Simulation summary

- rock-salt LuS, biaxial ε∥ = -3%, (110) plane: rSCAN elastic strain energy 22.61 meV/atom, mean in-plane stress σ∥ (positive = tensile) -6.618 GPa
- Co4GeSi3 [R3], biaxial ε∥ = +0.75%, (0001) plane: DFT (r2SCAN) elastic strain energy 1.571 meV/atom, mean in-plane stress σ∥ (positive = tensile) 3.103 GPa
- 4H-GaSe, uniaxial strain ∥ [11-20]: -0.5%: MACE-MPA-0+D3(BJ) (machine-learned potential) elastic strain energy 0.157 meV/atom, stress along the uniaxial loading direction (positive for tension) -0.411 GPa
- Sn3SiO8 [Cmmm], biaxial ε∥ = +2%, (100) plane: DFT (PBE) (remark: doubtful) elastic strain energy 12.68 meV/atom
- Ge2BiSb3Te8 [Cm], uniaxial ε_[010] = +3%, ε⊥ = 0: DFT (PBEsol) elastic strain energy 6.663 meV/atom, stress along the uniaxial loading direction (positive for tension) 2.341 GPa
- Y6ScGaN8 [C2/m], uniaxial strain ∥ [010]: +1.5%: DFT (PBEsol) elastic strain energy 2.412 meV/atom, stress along the uniaxial loading direction (positive for tension) 3.929 GPa
- Ga3AlO6 [Cm], uniaxial strain ∥ [010]: -2%: GFN1-xTB (tight binding) elastic strain energy 2.194 meV/atom, stress along the uniaxial loading direction (positive for tension) -3.200 GPa
- alpha-Ga, uniaxial strain ∥ [010]: +1%: PET-OMat-S (machine-learned potential) elastic strain energy 0.428 meV/atom, stress along the uniaxial loading direction (positive for tension) 0.696 GPa
- Ta2WGe6 [C222], uniaxial strain ∥ [100]: -3%: MACE-MPA-0 (machine-learned potential) elastic strain energy 13.53 meV/atom, stress along the uniaxial loading direction (positive for tension) -9.358 GPa
- orthorhombic BaPbO3, uniaxial strain ∥ [100]: -0.5%: DFT (PBE) elastic strain energy 0.209 meV/atom, stress along the uniaxial loading direction (positive for tension) -0.717 GPa
- In4AlGaSb6 [P3m1], biaxial ε∥ = -0.8%, (0001) plane: PET-MAD-S 1.6 (machine-learned potential) elastic strain energy 1.253 meV/atom, mean in-plane stress σ∥ (positive = tensile) -0.760 GPa
- SnSi4Ge5 [I-4m2], uniaxial strain ∥ [110]: +0.5%: GFN1-xTB (tight binding) elastic strain energy 0.132 meV/atom, stress along the uniaxial loading direction (positive for tension) 0.353 GPa